Computed values

beta-Si3N4 (space group P6_3/m), P substitutional on Si (PSi), defect charge +1, conc. 1E20 cm-3, w/o free-carrier scattering, directional avg. by HSE06 (partly with r2SCAN force constants) + T-matrix and Boltzmann transport (remark: the same calculation in r2SCAN missed its lab check on dopants that give free carriers; the defect's scattering is probably a little low; this method makes the pure crystal's conductivity far too high) => added thermal resistivity at 300 K 0.46 m K/kW